r²SCAN+rVV10 predicts that FeCuBr2I2 (P1, #1) has an electron effective mass of 4.60 electron masses.